First-principles data

Formula  Symmetry  System  Method  Remark  Isotropic hf interaction constant a of ⁶⁹Ga [MHz]  b(⁶⁹Ga) (axial hf term, A∥ = a + 2b) [MHz]
ZB gallium arsenide  -  Si-Si pair (Si(As)–Si(As)), charge -1, spin 1/2, about C2v symmetry, nucleus: Ga with 1 Si at 2.38 Å and 3 As at 2.46 to 2.48 Å, 2.38 Å from the atom with the most spin, mean of 4 alike  PBEsol on HSE06 geometries  probably depends on the cell's size; the isotropic part lacks core polarization  -16.7  -0.54
wurtzite gallium nitride  -  Fe-Li pair (Fe(Ga)–Li(Ga)), charge -1, spin 3, about Cs symmetry, nucleus: Ga with 4 N at 1.93 to 1.95 Å, 3.19 Å from the atom with the most spin, mean of 2 alike  r²SCAN on HSE06 geometries  a state with opposed spins is lower; not HSE06's ground state; the isotropic part lacks core polarization; in a test radical the isotropic part was over 25% off the all-electron value  -10.0  0.69
β-gallium oxide  C2/m, No. 12  Ge-Zn pair (Ge(Ga)–Zn(Ga)), charge +1, spin 1/2, on the Ga site with 4 O at a mean 1.84 Å and the Ga site with 4 O at a mean 1.84 Å, about C1 symmetry, nucleus: Ga with 4 O at 1.82 to 1.87 Å, 3.23 Å from the atom with the most spin  HSE06  the isotropic part lacks core polarization  -25.8  0.55
cubic gallium phosphide  -  N-vacancy pair (N(P)–V(Ga)), charge -2, spin 1/2, about C1 symmetry, nucleus: Ga with 4 P at 2.37 to 2.41 Å, 5.58 Å from the atom with the most spin  r²SCAN on HSE06 geometries  the isotropic part lacks core polarization; in a test radical the isotropic part was over 25% off the all-electron value  37.8  8.41